Calculated properties

* orthorhombic K₂LiTiAs₂ (space group #72): r2SCAN+rVV10 K-projected mean phonon frequency 115 cm^-1, Li-projected mean phonon frequency 298 cm^-1, Ti-projected mean phonon frequency 232 cm^-1, As-projected mean phonon frequency 135 cm^-1
* tetragonal Ba₂YNbO₆ (space group #87): r2SCAN Ba-projected mean phonon frequency 93 cm^-1, Y-projected mean phonon frequency 205 cm^-1, Nb-projected mean phonon frequency 250 cm^-1, O-projected mean phonon frequency 358 cm^-1
* monoclinic LuBiO₄ (space group #15): r2SCAN Lu-projected mean phonon frequency 129 cm^-1, Bi-projected mean phonon frequency 147 cm^-1, O-projected mean phonon frequency 413 cm^-1
* tetragonal ordered Hg₀.₅Zn₀.₅Se (space group #115): r2SCAN+rVV10 Hg-projected mean phonon frequency 61 cm^-1, Zn-projected mean phonon frequency 140 cm^-1, Se-projected mean phonon frequency 155 cm^-1
* Ge5F12 (space group P21/c): r2SCAN+rVV10 Ge-projected mean phonon frequency 186 cm^-1, F-projected mean phonon frequency 288 cm^-1
* triclinic Ba(PF₆)F (space group #2): r2SCAN Ba-projected mean phonon frequency 94 cm^-1, P-projected mean phonon frequency 622 cm^-1, F-projected mean phonon frequency 364 cm^-1
* NbO2 (space group C2/m): r2SCAN Nb-projected mean phonon frequency 250 cm^-1, O-projected mean phonon frequency 424 cm^-1
* triclinic BaAu₂SnSe₃S (space group #1): r2SCAN+rVV10 Ba-projected mean phonon frequency 65 cm^-1, Au-projected mean phonon frequency 73 cm^-1, Sn-projected mean phonon frequency 141 cm^-1, Se-projected mean phonon frequency 145 cm^-1, S-projected mean phonon frequency 236 cm^-1
* Tm2S3 (space group Ia-3): r2SCAN Tm-projected mean phonon frequency 107 cm^-1, S-projected mean phonon frequency 243 cm^-1
* hexagonal YCo(CN)₆ (space group #194): r2SCAN Y-projected mean phonon frequency 191 cm^-1, Co-projected mean phonon frequency 357 cm^-1, C-projected mean phonon frequency 746 cm^-1, N-projected mean phonon frequency 544 cm^-1
* YbClF (space group P4/nmm): r2SCAN Yb-projected mean phonon frequency 92 cm^-1, Cl-projected mean phonon frequency 172 cm^-1, F-projected mean phonon frequency 278 cm^-1
* rhombohedral Ni₃PdO₆ (space group #146): r2SCAN+U mean phonon frequency 394 cm^-1, Debye characteristic temperature from the first moment of the phonon spectrum 756 K, widest gap in the phonon density of states 43 cm^-1, ZPE 73.3 meV atom⁻¹, isochoric specific heat capacity (298 K) 0.483 J/(g K)
* eta2-CuAl (space group C2/m): r2SCAN Cu-projected mean phonon frequency 168 cm^-1, Al-projected mean phonon frequency 258 cm^-1
* Cu2In2O5 (space group Pna21): r2SCAN Cu-projected mean phonon frequency 212 cm^-1, In-projected mean phonon frequency 170 cm^-1, O-projected mean phonon frequency 431 cm^-1
* tetragonal YZnSn₂ (space group #129): r2SCAN Y-projected mean phonon frequency 133 cm^-1, Zn-projected mean phonon frequency 115 cm^-1, Sn-projected mean phonon frequency 102 cm^-1
* monoclinic Co₃FeO₈ (space group #9): r2SCAN+U Co-projected mean phonon frequency 339 cm^-1, Fe-projected mean phonon frequency 256 cm^-1, O-projected mean phonon frequency 478 cm^-1
* Nb2RuB2 (space group P4/mnc): r2SCAN Nb-projected mean phonon frequency 202 cm^-1, Ru-projected mean phonon frequency 186 cm^-1, B-projected mean phonon frequency 528 cm^-1
* monoclinic Rb₂Tl₂PdO₆ (space group #12): r2SCAN Rb-projected mean phonon frequency 93 cm^-1, Tl-projected mean phonon frequency 109 cm^-1, Pd-projected mean phonon frequency 258 cm^-1, O-projected mean phonon frequency 389 cm^-1
* Sr2MgOsO6 (space group I4/m): r2SCAN mean phonon frequency 322 cm^-1, Debye characteristic temperature from the first moment of the phonon spectrum 617 K, widest gap in the phonon density of states 66 cm^-1, ZPE 59.8 meV atom⁻¹, isochoric specific heat capacity (298 K) 0.409 J/(g K)
* tetragonal ordered Sr₀.₅Ca₀.₅O (space group #141): r2SCAN Sr-projected mean phonon frequency 156 cm^-1, Ca-projected mean phonon frequency 215 cm^-1, O-projected mean phonon frequency 318 cm^-1
* rhombohedral RbTbS₂ (space group #166): r2SCAN+rVV10 Rb-projected mean phonon frequency 85 cm^-1, Tb-projected mean phonon frequency 108 cm^-1, S-projected mean phonon frequency 221 cm^-1
* monoclinic BaCaAlF₇ (space group #13): r2SCAN Ba-projected mean phonon frequency 98 cm^-1, Ca-projected mean phonon frequency 233 cm^-1, Al-projected mean phonon frequency 466 cm^-1, F-projected mean phonon frequency 300 cm^-1
* hexagonal Sm₃MnAlS₇ (space group #173): r2SCAN Sm-projected mean phonon frequency 103 cm^-1, Mn-projected mean phonon frequency 147 cm^-1, Al-projected mean phonon frequency 339 cm^-1, S-projected mean phonon frequency 238 cm^-1
* rhombohedral Al₃CrS₆ (space group #146): r2SCAN Al-projected mean phonon frequency 272 cm^-1, Cr-projected mean phonon frequency 243 cm^-1, S-projected mean phonon frequency 271 cm^-1